DFT results

We ran r²SCAN on interface diffusion of P along the Rh(111)‖3C-SiC(111) coincidence interface (Si-terminated 3C-SiC) (near-coincidence 4:3 cell, rotated through 30°, SiC layer under 0.7% and 0.7% in-plane strain) (remark: this method missed its lab check; an idealized interface) and found that its P_Rh–V_Rh pair migration barrier along [-101] is 0.81 eV, its P_Rh–V_Rh pair migration barrier along [1-21] is 0.81 eV, its P interstitial(cy) migration barrier along [-101] is 1.40 eV and its P interstitial(cy) migration barrier along [1-21] is 1.40 eV.